Computed values

elementary step CH2CH* + * → C2H2* + H* on Ir(100)
functional: rev-vdW-DF2
remark: this method missed its lab check
activation barrier from the adsorbed reactant: 0.27 eV

the reaction CH3C(O)CHCCCH* → CH2C(O)CHCCCH* + H* on Rh(100)
functional: RPBE//rev-vdW-DF2
activation barrier from the adsorbed reactant: 0.56 eV